formula & space group & case & theory & remark & strain perpendicular to the (0001) plane [%] \\
\hline
trigonal SnVS2Se2 & P3m1 & +2% biaxial strain parallel to (0001) & PBE+D3(BJ) & - & -2.040 \\
MoN & P63/mmc & -0.8% biaxial strain in the (0001) plane & r²SCAN & - & 0.465 \\
hexagonal close-packed La & - & -1.6% biaxial strain parallel to (0001) & PBEsol & - & 1.002 \\
CdI2-type PtSe2 & - & -1.5% biaxial strain parallel to (0001) & PBE+D3(BJ) & - & 2.184 \\
rhombohedral Sn3CdS2Se2 & R-3m & +0.5% biaxial strain parallel to (0001) & LDA & - & -0.594 \\
trigonal GaBP2 & P3m1 & -0.5% biaxial strain parallel to (0001) & PBEsol & - & 0.140 \\
trigonal AlIn2Sc3N6 & P3m1 & -0.75% biaxial strain parallel to (0001) & PBEsol & - & 0.357 \\
FeBr3 & R-3 & -1.2% biaxial strain in the (0001) plane & rVV10 & - & 0.640 \\
trigonal CeSrO3 & P3m1 & -1.5% biaxial strain parallel to (0001) & PBE & - & 1.554 \\
rhombohedral ordered Sn0.3Ge0.6Si0.1 & R3m & -0.5% biaxial strain parallel to (0001) & PBEsol & - & 0.235 \\
MoSn3S8 & R-3m & +2% biaxial strain in the (0001) plane & PBE & - & -0.815 \\
rhombohedral ordered Zr0.25Ti0.75N & R-3m & -1.5% biaxial strain parallel to (0001) & PBE & - & 1.137 \\
ZnSiN2 & R3m & +0.5% biaxial strain in the (0001) plane & PBE & - & -0.236 \\
rhombohedral SbBN2 & R3m & -2.4% biaxial strain parallel to (0001) & PBEsol & - & 0.327 \\
AlN & - & +1% biaxial strain parallel to (0001) & PBE & - & -0.561 \\
wurtzite CdSe & P6_3mc & +1.6% biaxial strain parallel to (0001) & PBEsol & - & -1.450 \\
WSSe & P-6m2 & +2.4% biaxial strain in the (0001) plane & PBE+D3(BJ) & - & -0.886 \\
GaAlP2 & R3m & +1.2% biaxial strain in the (0001) plane & PBEsol & - & -0.602 \\
rhombohedral PbZnAg4Li2 & R-3m & -1.2% biaxial strain parallel to (0001) & PBE & - & 0.913 \\
wurtzite BeSe & P6_3mc & +1.5% biaxial strain parallel to (0001) & PBEsol & - & -0.519 \\
MgScGaO4 & R3m & +0.8% biaxial strain in the (0001) plane & PBEsol & - & -0.780 \\
rhombohedral NiCoSi4 & R-3m & +2% biaxial strain parallel to (0001) & PBEsol & doubtful & -1.184 \\
rhombohedral Au3Fe3O8 & R32 & -3% biaxial strain parallel to (0001) & PBE & - & 4.005 \\
trigonal ReW2O9 & P-3m1 & +2.4% biaxial strain parallel to (0001) & PBEsol & - & -2.870 \\
rhombohedral ordered Sc0.8In0.2N & R-3m & +1% biaxial strain parallel to (0001) & LDA & - & -0.524 \\
Cs4HgCdTe2 & R-3m & +1% biaxial strain in the (0001) plane & PBE & - & -0.458 \\
trigonal Nb3VS4Se4 & P-3m1 & +1% biaxial strain parallel to (0001) & PBE+D3(BJ) & - & -0.589 \\
CuPt-ordered In0.5Al0.5P & R3m & -1.5% biaxial strain parallel to (0001) & PBE & - & 0.820 \\
trigonal ordered CdTe0.25S0.25Se0.5 & P3m1 & -1.5% biaxial strain parallel to (0001) & PBEsol & - & 1.394 \\
trigonal AlGa2AsSb2 & P3m1 & +1.5% biaxial strain parallel to (0001) & PBEsol & - & -0.766 \\
trigonal ordered Mg0.125Zn0.875S & P3m1 & +3% biaxial strain parallel to (0001) & PBE & - & -1.827 \\
hexagonal BaBPF10 & P-62m & +1.5% biaxial strain parallel to (0001) & PBE & - & -1.813 \\